DFT results

HfZrO4 (Pc), tungsten substitutional on hafnium next to a missing oxygen atom (WHf–VO), polar orthorhombic phase, Hf and Zr in alternate (001) planes, charge -1, spin 1/2, on the O site with 1 Hf and 2 Zr at a mean 2.11 Å, about C1 symmetry, nucleus: Zr with 6 O at 2.15 to 2.40 Å and 1 W at 2.81 Å, 2.81 Å from the atom with the most spin by PBEsol on HSE06 geometries (remark: hardly checked against measurements for such a metal; this charge is never the stable one; the ground state is unsure; the isotropic part is numerically unsure by about 3 MHz; the isotropic part lacks core polarization) → isotropic ⁹¹Zr hyperfine coupling a 17.2 MHz